{"compound": "In2Se3-oct on InSe", "method": "r2SCAN+rVV10 with HSE06 band edges", "remark": "this method failed a lab check: barrier for holes", "valence band step from In2Se3-oct to InSe [eV]": 0.330}
{"compound": "Fm-3m Ag(111) on I4/mmm Ca2ZnN2(110), fit 2", "method": "r2SCAN+rVV10", "minimum distance across the interface d_min [Å]": 2.69, "interface dipole Δ [eV]": 1.57}
{"compound": "fcc Al (110) on top of orthorhombic ScAlN2 (110) [wurtzite (10-10)]", "method": "r2SCAN+rVV10 with HSE06 band edges", "remark": "this method failed a lab check: a barrier's change between two metals on one substrate", "n-type Schottky barrier [eV]": 1.45, "p-type Schottky barrier [eV]": 2.76}
{"compound": "GaS on GaTe", "method": "r2SCAN+rVV10 with HSE06 band edges", "remark": "this method failed a lab check: barrier for holes", "valence band step from GaS to GaTe [eV]": 1.21}
{"compound": "tetragonal KInTe2 (110)/trigonal InSiTe3 (0001)", "method": "r2SCAN+rVV10", "work of separation [J m-2]": 0.223, "minimum distance across the interface d_min [Å]": 3.62, "interface dipole Δ [eV]": -1.14}
{"compound": "cubic Li2Se (111)/rhombohedral Ga2O3 (0001)", "method": "r2SCAN+rVV10 with HSE06 band edges", "valence band step from Ga2O3 to Li2Se [eV]": 1.78, "conduction band step from Ga2O3 to Li2Se [eV]": 0.826}
{"compound": "tetragonal TlInSe2 (211)/defect chalcopyrite ZnIn2Te4 (100)", "method": "r2SCAN+rVV10 with HSE06 band edges", "valence band step from ZnIn2Te4 to TlInSe2 [eV]": 0.942, "conduction band step from ZnIn2Te4 to TlInSe2 [eV]": 0.444}
{"compound": "rock-salt NdS (100)/cubic IrP3 (100)", "method": "r2SCAN+rVV10", "minimum distance across the interface d_min [Å]": 2.90, "interface dipole Δ [eV]": -2.84}
{"compound": "tetragonal Ba2CaWO6 (112)/SiC (110) [F-43m]", "method": "r2SCAN+rVV10 with HSE06 band edges", "valence band step from SiC to Ba2CaWO6 [eV]": -2.70, "conduction band step from SiC to Ba2CaWO6 [eV]": -0.676}
{"compound": "tetragonal ZrO2 (001)/tetragonal InGaP2 (001) [zincblende (100)]", "method": "r2SCAN+rVV10 with HSE06 band edges", "valence band step from InGaP2 to ZrO2 [eV]": -4.13, "conduction band step from InGaP2 to ZrO2 [eV]": -0.219}
{"compound": "zinc-blende AlSb (110)/orthorhombic CaTiO3 (001), coincidence cell 2", "method": "r2SCAN+rVV10", "work of separation [J m-2]": 0.877, "minimum distance across the interface d_min [Å]": 1.78, "interface dipole Δ [eV]": 1.44}
{"compound": "P-3m1 BaMg2P2(10-11) on F-43m InP(100), fit 4", "method": "r2SCAN+rVV10 with HSE06 band edges", "valence band step from InP to BaMg2P2 [eV]": 0.143, "conduction band step from InP to BaMg2P2 [eV]": 0.518}